{"compound": "Ge on Hf's site near the interface of amorphous HfO2 on amorphous SiO2", "system": "0.1 Å into the amorphous HfO2 from interface 2, at a site bonded to 7 O", "method": "HSE", "remark": "one site in one model; a metastable level; this method missed its lab check", "Fermi level above the amorphous HfO2 VBM at which charge states 0 and -1 have equal formation energy [eV]": 3.61, "conduction band minimum of amorphous HfO2 minus the (0/-1) charge transition level [eV]": 1.95, "Fermi level above the amorphous SiO2 VBM at which charge states 0 and -1 have equal formation energy [eV]": 4.07, "conduction band minimum of amorphous SiO2 minus the (0/-1) charge transition level [eV]": 3.40}
{"compound": "interstitial oxygen near the interface between amorphous HfO2 and the underlying amorphous Al2O3", "system": "5.1 Å into the amorphous Al2O3 from interface 2, bonded to 2 O at charge +2, bonded to 3 Al at charge -2", "method": "HISS", "remark": "one site in one model; a metastable level in HSE06; the defect moves or rebonds away from this site; the same calculation in HSE06 missed its lab check", "Fermi level above the amorphous HfO2 VBM at which charge states 0 and -1 have equal formation energy [eV]": 2.59}